Calculated properties

[r²SCAN+U] CoMoO3(SeO3)·H2O (P-1): largest atomic moment = 2.62 μB, magnetisation = 0.00 T, lead of parallel spins over the best other order = -3 meV per magnetic atom